Simulation summary

According to HSE06, Hf on the Zr site (HfZr) (14-fold site) in Fe1 Sb2 Zr6 (space group P31m) (1 in 18) has a substitutional energy of 0.03 eV.
According to HSE06, Na on the Li site (NaLi) (site 1 of 2) in wurtz-kesterite Li2ZnSnSe4 (1 in 8) has a substitutional energy of 0.37 eV.
At the MACE-MPA-0 (machine-learned potential) level, Ca on the Sr site (CaSr) (12-fold site) in In3 O2 Sr9 (space group P-3m1) (1 in 18) shows a substitutional energy of -0.07 eV.
At the HSE06 level, Bi substituting for Al in purple plague (AuAl2) (space group Fm-3m) (1 in 32) (remark: doubtful) shows a substitutional energy of 1.50 eV.